Calculated properties

| Formula | Space group | Case | Theory | Remark | N_unpaired (q = +3) | N_unpaired (q = +2) | N_unpaired (q = +1) | N_unpaired (q = 0) | N_unpaired (q = -1) |
|---|---|---|---|---|---|---|---|---|---|
| KAsF6 | R-3m | sulfur dopant on a fluorine site | r2SCAN with HSE06 band edges | further charges may be stable | 0.00 | 1 | 0.00 | 1 | 0.00 |